Computed values

At the DFT (r2SCAN) level, an H atom (neighbours Ga at 1.59 Å (which has 3 O), Zn at 1.78 Å (3 O); nearest O at 2.15 and 2.53 Å) at an O vacancy with one H 3.4 Å away (charge 0; as H on metal; the missing O was bonded to 1 In, 2 Ga and 1 Zn; the metals nearest to the vacant site are In at 1.8 Å, Zn at 2.0 Å, Ga at 2.5 Å, Ga at 3.2 Å and Ga at 3.3 Å) in amorphous oxide with a metal composition of In:Ga:Zn = 1:2:1 (remark: not checked against measurements; a learned potential made the glass; this form is never the stable one in HSE06) shows an isotropic hyperfine coupling a_iso(¹H) of -5.1 MHz, a ¹H HFCC (smallest-magnitude principal component) of -2.5 MHz, an intermediate-magnitude principal value of the ¹H hyperfine tensor of -6.1 MHz and a largest-magnitude principal value of the ¹H hyperfine tensor of -6.7 MHz.